formula, system, functional, remark, "d_min(N–In) at the defect (64-atom host supercell, 1 k-point) [Å]", net μ_spin [μB]
zincblende indium phosphide, "N-vacancy pair (N_P–V_P), charge +1, C1 symmetry", r2SCAN meta-GGA, the structure may be metastable in r2SCAN, 2.163, 0